First-principles data

When Hf3NbCN3 (P3m1) is calculated with PBEsol+DMFT, the largest lasting moment of a d shell in the paramagnet is 0.000 μB, the largest instantaneous moment of a d shell is 1.578 μB and the mass enhancement of the quasiparticles is 1.010.
We ran WC on TaFeSr2O6 (Fm-3m, #225) (remark: not the ground state) and found that its density of states within about 0.2 eV of the Fermi level is 0.176 states/eV per atom, its spin polarisation near the Fermi level is 11.22 % and its largest spin moment on one atom is 3.912 μB.